Calculations on a two-dimensional crystal of BiSbTe3 (-1.5% in-plane uniaxial strain perpendicular to the shortest lattice vector) with DFT-PBEsol yield a lattice constant a of 4.294 Å, a lattice constant b of 7.326 Å, a mean distance to the nearest neighbour of 3.013 Å, a height between the outermost atoms of 7.506 Å, a shortest distance from Te to its first shell of neighbours of 2.945 Å and a longest distance from Te to its first shell of neighbours of 3.197 Å.

With DFT-PBE, we obtain for La2MnAlO6 [No. 123] (pressurized to 10 GPa) a density of states within about 0.2 eV of the Fermi level of 0.199 states/eV per atom and a spin polarisation near the Fermi level of -47.48 %.

Calculations on B3P2Sb [No. 44] with MACE-MPA-0 (machine-learned potential) yield a bulk modulus of 140 GPa.

With PBE0@PBE, we obtain for Rb2GeSe3 [C2/m] (-2.4% uniaxial strain along [001]) a theoretical band gap of 3.13 eV.

Calculations on Al2PAs [No. 160] with DFT-PBEsol (remark: without LO-TO splitting) yield a top optical phonon of 439 cm⁻¹.

Calculations on YScTaNbO8 [No. 3] (-2.4% uniaxial strain parallel to [001]) with DFT-PBEsol yield a hole mass (harmonic mean over directions) of 1.817 m_e, an energy relative to the unstrained cell of 4.787 meV/atom and a uniaxial stress, positive in tension of -5.107 GPa.

With Tersoff (force field), we obtain for SiGe [R-3m] a bulk modulus of 86 GPa.

Calculations on WMoO6 [No. 38] ([100]–[010] shear strain: +2.4%) with HSE06@PBE yield a theoretical band gap of 2.88 eV.

With DFT-PBE, we obtain for Cd3AlGaSnO8 [No. 8] (under biaxial strain of +2% in the (010) plane) (remark: doubtful) a hole mass (harmonic mean over directions) of 2.491 m_e.

Calculations on In3AlP2As2 [No. 8] (under biaxial strain of +2% in the (001) plane) with DFT-PBEsol yield a hole mass (harmonic mean over directions) of 0.087 m_e, an energy relative to the unstrained cell of 6.520 meV/atom and a mean in-plane stress, positive in tension of 2.040 GPa.

Calculations on IrCuAl4 [No. 123] with DFT-PBEsol yield a density of states within about 0.2 eV of the Fermi level of 0.420 states/eV per atom.

With r2SCAN+rVV10+SOC, we obtain for a sheet of MoSe2 a theoretical band gap of 1.46 eV.